Calculated properties

orthorhombic gallia in Pbcn, no. 60, 300 K / r2SCAN / a-axis lattice thermal conductivity of a single 100 nm grain 6.5 W/(m K) / lattice contribution to the thermal conductivity along b within one grain of size 100 nm 6.8 W/(m K) / lattice contribution to the thermal conductivity along c within one grain of size 100 nm 6.5 W/(m K)
CaZrV2O8 in I-4m2, at 600 K / r2SCAN / a-axis lattice thermal conductivity of a single 100 nm grain 2.5 W/(m K) / lattice contribution to the thermal conductivity along b within one grain of size 100 nm 2.5 W/(m K) / lattice contribution to the thermal conductivity along c within one grain of size 100 nm 3.6 W/(m K)